{"compound": "MgCdZn₄O₆", "space_group": "Cm, no. 8", "method": "SevenNet-l3i5 (machine-learned potential)", "Hill-averaged shear modulus G_H [GPa]": 34.80, "VRH Young's modulus [GPa]": 95.19, "maximum phonon frequency at Γ (simulation cell) [cm^-1]": 551.9, "E_mix (ref. MgZn₂O₃ and CdZn₂O₃, both Cm) [meV/atom]": -0.192}
{"compound": "BaSrBi", "space_group": "I4/mmm", "method": "PBEsol", "remark": "doubtful", "Hill-averaged shear modulus G_H [GPa]": 13.68, "VRH Young's modulus [GPa]": 34.15, "C11 [GPa]": 35.42, "C12 [GPa]": 5.66, "C13 [GPa]": 17.92, "C33 [GPa]": 69.04}
{"compound": "Cr₂AlAs", "space_group": "P2₁, no. 4", "method": "SevenNet-l3i5 (machine-learned potential)", "Hill-averaged shear modulus G_H [GPa]": 58.30, "VRH Young's modulus [GPa]": 155.1, "ν (Hill average)": 0.330, "polycrystalline longitudinal sound velocity [km/s]": 6.076, "transverse sound velocity v_t of the polycrystalline aggregate [km/s]": 3.058, "Debye temperature from elastic wave velocities [K]": 426.6}
{"compound": "HfZr2N3", "space_group": "C2/m", "method": "MACE-MPA-0 (machine-learned potential)", "Hill-averaged shear modulus G_H [GPa]": 130.8, "VRH Young's modulus [GPa]": 335.8, "ν (Hill average)": 0.284, "polycrystalline longitudinal sound velocity [km/s]": 6.841, "transverse sound velocity v_t of the polycrystalline aggregate [km/s]": 3.758, "Debye temperature from elastic wave velocities [K]": 544.1}